Calculated properties

| formula | symmetry | method | remark | formation enthalpy [eV per atom] |
|---|---|---|---|---|
| InTi2N | P63/mmc, No. 194 | PBEsol | - | -1.22 |
| Cs4Cu2SbBi | Amm2, No. 38 | MACE-MPA-0 (machine-learned potential) | - | -0.24 |
| BiYLa3Sb3 | Amm2, No. 38 | r2SCAN | - | -1.44 |
| Zn2Na2RbCsS4 | C2, No. 5 | r2SCAN | - | -1.23 |
| Mg2HfZr3In2 | Fmmm | HSE06 | - | -0.18 |
| Ba2Ag2AsSb | P-6m2 | r2SCAN+D3(BJ)-ATM | - | -0.93 |
| Hf3N | P6322 | optPBE-vdW | doubtful: it includes the strain energy of another functional's geometry | -1.01 |
| lanthanum gallate (LaGaO3) | Imma, No. 74 | HSE06 | - | -2.85 |
| Hf4AuS8 | F-43m | r2SCAN | doubtful: it includes the strain energy of another functional's geometry | -1.59 |
| Al2CuNiIr2Zr2 | P-4m2, No. 115 | PBEsol | - | -0.68 |
| LiNaPb2Br5Cl | P1 | PBEsol | - | -1.31 |
| TiTaMoCo | F-43m | PBEsol | - | -0.24 |
| HfSc4Y | Amm2, No. 38 | SevenNet-l3i5 (machine-learned potential) | - | 0.04 |
| AlCuNb | I4mm, No. 107 | BEEF-vdW | doubtful: it includes the strain energy of another functional's geometry | -0.21 |
| TaYN2O | Pmc21, No. 26 | LAK | - | -2.25 |
| TbRh2Ge2 | I4/mmm | PBEsol | - | -0.92 |